DFT results

tetragonal Ba2MgAg3Ga4 [P-4m2]
functional: r2SCAN meta-GGA
mean Bader basin volume V_Bader of Ba: 27.2 Å3
mean Bader basin volume V_Bader of Mg: 8.6 Å3
mean Bader basin volume V_Bader of Ag: 25.6 Å3
mean Bader basin volume V_Bader of Ga: 25.0 Å3